Formula	Symmetry	Case	Theory	Remark	Photoluminescence linewidth at 0 K for recombination of a conduction-band electron with the defect in charge state 0 [eV]
monoclinic hafnia	P21/c	As-on-O substitution (As_O), O site with 3 Hf ligands, mean bond length 2.08 Å, net spin moment 1 μB when the charge is 0 and 0 μB when it is -1	HISS	one charge is never the lowest (negative U); such values missed their lab check	0.51